First-principles data

[HSE] nitrogen on the oxygen site near the interface of SiO₂ on polar-face GaN, interface 2 between GaN (N face, (0001̄)) and amorphous SiO₂, 1.2 Å into the SiO₂, 2 Si nearest neighbours (remark: one site in one model): net magnetic moment (spin only) in charge state +1 = 0.00 Bohr magnetons, d_min of the N atom (bond to N, q = +1) = 1.477 Å, atomic charge of N in the intrinsic atomic orbital basis, charge state +1 = -0.77 e
[HSE06 on r2SCAN geometries] amorphous In-Zn oxide (In:Zn = 2:1), In atom (neighbours O at 2.01, 2.04, 2.08, 2.22 and 2.34 Å; nearest metal In at 3.23 Å; 3.64 Å from the defect) at an O vacancy (charge +2; the missing O was bonded to 4 In and 1 Zn; nearest metals Zn at 2.3 Å, In at 2.4 Å, In at 2.4 Å, In at 2.5 Å and In at 2.8 Å) (remark: such values missed their lab check, which had only other elements; a learned potential made the glass; includes a lasting rearrangement of the glass): ¹¹⁵In quadrupolar coupling constant C_Q = 237 MHz, asymmetry ηQ of the quadrupole coupling tensor = 0.82
[binary-encounter-Bethe (BEB) theory on G0W0 levels//ωB97X-D3(BJ)] gaseous InHEt, name: ethylhydridoindium (remark: not checked against measurements): electron-impact TICS at 8 eV = 0.164 Å², electron-impact TICS at 10 eV = 0.656 Å², electron-impact TICS at 12 eV = 1.32 Å², electron-impact TICS at 15 eV = 2.69 Å², electron-impact TICS at 20 eV = 5.21 Å², electron-impact TICS at 30 eV = 8.55 Å²
[harmonic transition-state theory on rev-vdW-DF2] reaction CuI* → Cu* + I* on Al-terminated θ-CuAl₂(001) precovered with 15.7 Al per nm², 1.46 nm² surface supercell (remark: this method missed its lab check on clean surfaces' barriers; the surface itself rearranges; it may split as it lands): lg(k_fwd/s⁻¹) at 200 °C = 11.8, lg(k_fwd/s⁻¹) at 300 °C = 11.8, lg(k_fwd/s⁻¹) at 400 °C = 11.9
[r2SCAN+rVV10] Co_3 cluster on the clean m-ZrO₂(1̄11) surface, most stable structure that is 3D or stands on the surface: shortest Co-Co bond length in the cluster = 2.22 Å, shortest adsorbate–O(surface) distance = 1.95 Å, Σq_Bader over the cluster atoms = 0.44 e, Σm_Hirshfeld over the cluster atoms (spin only) = 5.4 Bohr magnetons, cluster/support interaction energy with the isolated cluster kept at its adsorbed geometry (positive for attraction) = 4.43 eV
[RPBE on rescaled r2SCAN geometries] ZrSi2 (Cmcm), free-standing 1.91 nm thick (110) film, 32 atomic layers, both faces Si-terminated and cut 0.37 Å above the next Si layer, 300 K, current along [1-10] (remark: not checked against measurements): ballistic conductance per unit width at E − EF = -0.2 eV = 3.25 G₀/nm, ballistic conductance per unit width at E − EF = -0.1 eV = 4.05 G₀/nm, ballistic conductance per unit width at E − EF = +0.1 eV = 3.31 G₀/nm, ballistic conductance per unit width at E − EF = +0.2 eV = 3.74 G₀/nm
[harmonic transition-state theory on optB88-vdW//rev-vdW-DF2] Ir(CO)* → Ir* + CO* step on an IrAl(110) surface terminated by both Al and Ir and precovered with 6.8 Al(CH₃) per nm², 1.02 nm² surface supercell (remark: the same calculation in rev-vdW-DF2 missed its lab check on clean surfaces' barriers; the layer rearranges into a higher form than its reference, and a lower one may exist; the barrier may be too high, as the path starts above the reactants' lowest state): log10 of the reverse rate constant in s⁻¹ at 300 °C, per site at unit coverages = 3.8
[harmonic transition-state theory on r2SCAN+rVV10//rev-vdW-DF2] reaction AlH(N(CH3)2)* → AlH* + N(CH3)2* on Al-terminated D023-ZrAl3(110) (remark: the same calculation in rev-vdW-DF2 missed its lab check on barriers): lg(k_fwd/s⁻¹) at 200 °C = 4.9, lg(k_fwd/s⁻¹) at 300 °C = 6.4, lg(k_fwd/s⁻¹) at 400 °C = 7.5, log10 of the reverse rate constant in s⁻¹ at 300 °C, per site at unit coverages = 5.0
[HSE06 ΔSCF on r2SCAN+rVV10 geometries] amorphous Si3N4 with 4.3 NH2 and 4.3 NH per nm², C atom (in C11H20O2; bonded to 4 C; C-C 1.52 to 1.54 Å) of reacted 2,2,6,6-tetramethyl-3,5-heptanedione (enol) (inserted into a surface Si-N bond), coverage 0.43 per nm² (remark: not checked against measurements; one small patch, and a learned potential made the glass; the surface is metastable, as it has a lower form; other products may be lower): core-level C 1s binding-energy shift (relative to C bonded to 4 C in gaseous Hthd, 1.51, 1.53, 1.54 and 1.54 Å from its heavy neighbours) = -1.28 eV
[HSE] β-Ga₂O₃ (No. 12), Ti_{Ga} defect, charge 0, spin 1/2, on the Ga site with 6 O at a mean 2.00 Å, about Cs symmetry, nucleus: Ga with 4 O at 1.83 to 1.86 Å, 3.45 Å from the atom with the most spin, mean of 2 alike (remark: rough, as it's sensitive to the k-mesh; the isotropic part lacks core polarization): A_iso(⁶⁹Ga) = 8.66 MHz, dipolar hyperfine coupling T(⁶⁹Ga) (A∥ = A_iso + 2T) = 0.58 MHz
[r²SCAN] GaAlAs₂:Zn (P-4m2, [Zn] = 3.4×10²⁰ cm⁻³, 3.12% of Al sites), ordered-alloy model without spin-orbit coupling, periodic arrangement of neutral dopant atoms, undoped bulk r2SCAN cell dimensions (remark: not checked against measurements): calculated undoped band-gap energy Eg0 = 1.448 eV
[r²SCAN] indium gallium oxide (amorphous, 1 In per 2 Ga), O atom (bonded to 2 In and 2 Ga; 3.51 Å from the defect) at interstitial H (charge -1; as a hydroxyl; nearest metals Ga at 2.5 Å, Ga at 2.6 Å, In at 2.9 Å, In at 3.1 Å and Ga at 3.3 Å) (remark: such values missed their lab check; a learned potential made the glass; it may ionize in a larger cell; metals trap two of the electrons, and in HSE06 such forms are almost never as stable as charge +1): ¹⁷O quadrupolar coupling constant C_Q = -2.04 MHz, asymmetry ηQ of the quadrupole coupling tensor = 0.65
[r2SCAN+rVV10] hydroxylated m-HfO₂(1̄11) (2.3 terminal OH and 2.3 μ-OH per nm²), band of the C-F stretch of CF bonded to C and two F (one mode per cell) at the reacting site after the step OH* + CF3COOH → O2CCF3* + H2O, 1.3 nm² supercell (remark: the product may have lower forms): bond length averaged over the stretching bonds = 1.337 Å, Cartesian IFC between the bonded atoms in the bond direction = 25.5 eV/Å², contrib. of named motion to band = 68 %
[GGA-PBEsol] antipolar orthorhombic (Pbca) Hf0.5Zr0.5O2 with La on 6.25% of the cation sites and W on 3.12% of the cation sites, stress-free, one quasi-random Zr15Hf14La2WO64 cell (remark: not checked against measurements): energy relative to the polar o-phase (Pca2_1) = -13.3 meV per formula unit
[r²SCAN] rearranged form of α-cristobalite SiO2(101) with NH2, recoil ejection of Si(NH2) from the surface, outward momentum normal to the surface imparted to the entire Si(NH₂) moiety, attached via 3 Si–O bonds with its Si lying 2.35 Å beneath the topmost atom, 1.63 nm² simulation cell, 0 K (remark: on a coarse k-mesh that may miss the band edges): calculated energy gap of the slab prior to the recoil event = 5.65 eV
[rev-vdW-DF2] pristine NiAl(110), ordered monolayer of the amine C6H7N (R-NH2 → RNH2*, R = phenyl), 4.33 × 10¹⁴ molecules/cm², 2 per cell: avg. no. of bonds to substrate = 1 per molecule, mean d(N_mol–Al_surf) = 2.23 Å
[r²SCAN] P42/nmc tetragonal HfO₂ containing 3.12% lanthanum and 3.12% vanadium on the metal sites, 0 GPa, Hf₃₀LaVO₆₄ quasirandom supercell, single configuration (remark: the same calculation in r2SCAN+rVV10 missed its lab check; the tetragonal cell is distorted, and is tetragonal only on average; linear only in small fields): mean static relative permittivity at constant strain = 34.2, minimum principal static dielectric constant (clamped, constant strain) = 19.3, intermediate principal static dielectric constant (strain-clamped) = 36.2, highest principal static k value at fixed strain = 47.2
[HSE] HfZrO4 (Pc), N on O's site, on the O site with 2 Hf + 2 Zr neighbours at a mean 2.19 Å, net spin 1 μB at charge 0 and 0 μB at charge -1, in a metastable form at charge 0 (remark: one charge is never the lowest (negative U)): E(0/−) - E_VBM = 1.52 eV, E_CBM - E(0/−) = 4.10 eV
[r2SCAN+rVV10 in VASP] a single Cu adatom on Al(111) with Sn in a quarter of its top layer (remark: not checked against measurements; the adatom is metastable, as it's lower once it enters or rearranges the surface; the added element's arrangement is assumed): adatom migration barrier for hopping in the most favorable direction = 0.624 eV
[LDA] antipolar orthorhombic (Pbca) HfO2 with N on 3.12% of the anion sites and H on 3.12% of the anion sites, stress-free, Hf32O60N2H2 cell (remark: not checked against measurements): pseudocubic lattice parameter, shortest axis = 4.951 Å, intermediate axis length of the pseudocubic unit cell = 5.017 Å, longest cell edge in the pseudocubic setting = 5.172 Å
[CCSD(T)//ωB97X-D3(BJ)] gas-phase conversion of Ti(CH₃)Cl₃ to Ti(HCOO)Cl₃ via protonolysis by HCOOH with release of CH₄ (remark: the same calculation in ωB97M-V missed its lab check on transition metals' reaction enthalpies): enthalpy of reaction at 298 K = -140.3 kJ mol⁻¹
[HISS] vacant Si site near the boundary between SiO₂ and a Si(111) substrate, 1.9 Å into the Si from interface 1, at a site bonded to 4 Si (remark: one site in one model; a nearby site is lower; a lower state of another sort isn't counted; the same calculation in HSE06 missed its lab check): Hubbard U of the defect level, U_eff, with q = +1 as the middle charge state = 0.56 eV, Hubbard U of the defect level, U_eff, with q = 0 as the middle charge state = 0.72 eV
[transition-state theory on RPBE with PBEsol's prefactor] a single Ta adatom at an A step (with a square microfacet) of Pt(111) (remark: the same calculation in r2SCAN+rVV10 missed its lab check on barriers; the adatom is metastable, as it's lower once it enters or rearranges the surface): periphery-diffusion hopping rate per path along the foot of the step at 25 °C = 0.00032 s⁻¹, periphery-diffusion hopping rate per path along the foot of the step at 100 °C = 0.53 s⁻¹, periphery-diffusion hopping rate per path along the foot of the step at 250 °C = 2500 s⁻¹, periphery-diffusion hopping rate per path along the foot of the step at 400 °C = 270000 s⁻¹
[r²SCAN] indium gallium oxide (amorphous, 1 In per 5 Ga), Ga atom (bonded to 5 O at 1.87 to 2.11 Å), pristine structure from quench run 6 (remark: such values missed their lab check; a learned potential made the glass): ⁷¹Ga quadrupolar coupling constant C_Q = 13.1 MHz, asymmetry ηQ of the quadrupole coupling tensor = 0.55